First-principles data

When MnMo in Pm-3m is calculated with r2SCAN, the energy of formation is 0.23 eV/atom.

We ran r2SCAN on AsPSc2 in R-3m and found that its energy of formation is -1.64 eV/atom.

When AgInSe4Zn2 in P3m1 is calculated with r2SCAN+rVV10, the energy of formation is -0.63 eV/atom.

When Bi2NiSe5Sr in Pnma is calculated with r2SCAN, the energy of formation is -0.79 eV/atom.